Formula  Symmetry  Case  Functional  Remark  Result
Cr3WTi2C6  C2/m  -3% uniaxial strain along [010]  DFT-PBEsol  -  DOS within ~0.4 eV of EF 0.636 states/eV per atom; DOS spin polarization near EF 25.84 %; maximum atom-resolved spin moment 0.892 μ_B; E(ε) − E(0) 12.58 meV/atom; stress along the uniaxial loading direction (positive for tension) -14.79 GPa
Al5GaN5Sb  P3m1  +1.5% equibiaxial strain in (0001)  r2SCAN+rVV10  -  DOS within ~0.4 eV of EF 0.093 states/eV per atom; E(ε) − E(0) 6.617 meV/atom; avg. in-plane stress (+ = tension) 5.434 GPa
CuGeP2  Pmm2  -  BEEF-vdW  -  DOS within ~0.4 eV of EF 0.332 states/eV per atom
W3Zr3C5  Cm  +2% equibiaxial strain in (001)  DFT-PBEsol  -  DOS within ~0.4 eV of EF 0.378 states/eV per atom; E(ε) − E(0) 13.03 meV/atom; avg. in-plane stress (+ = tension) 8.672 GPa
Cu3AgPb2Te6  P1  -1.5% uniaxial strain along [001]  DFT-HSE06  -  DOS within ~0.4 eV of EF 0.185 states/eV per atom; E(ε) − E(0) 1.056 meV/atom; stress along the uniaxial loading direction (positive for tension) -0.720 GPa
Na3NiO2  P42/mnm  no spin  DFT-r2SCAN  doubtful: the average over energy may be far from the value at the Fermi level itself, and can even change the other way  DOS within ~0.4 eV of EF 0.929 states/eV per atom
AlFe14Mn  Cmmm  uniaxial strain ∥ [001]: +0.5%  DFT-PBEsol  -  DOS within ~0.4 eV of EF 1.042 states/eV per atom; DOS spin polarization near EF 25.06 %; maximum atom-resolved spin moment 2.189 μ_B; E(ε) − E(0) 0.201 meV/atom; stress along the uniaxial loading direction (positive for tension) 1.339 GPa
CoNi7B4  Cmm2  -  DFT-PBEsol  -  DOS within ~0.4 eV of EF 0.720 states/eV per atom; DOS spin polarization near EF -7.49 %; Hill-averaged shear modulus GH 115.3 GPa; Young's modulus (Voigt–Reuss–Hill average) 304.4 GPa; maximum atom-resolved spin moment 0.498 μ_B; Poisson's ratio (Voigt–Reuss–Hill average) 0.320